Calculated properties

- Bi2TaSbO8 (Pmmm): MACE-MPA-0 (machine-learned potential) energy relative to the Immm order -2.556 meV/atom
- Ga$_{2}$Zn$_{2}$CdO$_{6}$ (No. 160): PBEsol calculated smallest direct gap 0.248 eV
- SnTeO$_{5}$ (No. 38), on the lattice of SnWO5: r2SCAN (remark: doubtful) density of states within about 0.2 eV of the Fermi level 0.054 states/eV per atom
- willemite-II trisilicon tetranitride (No. 220), +3% biaxial strain in the (001) plane: PBE static dielectric constant 9.7 [expt.: unstrained Si3N4 (phase not stated): static permittivity 7.5 (300 K)]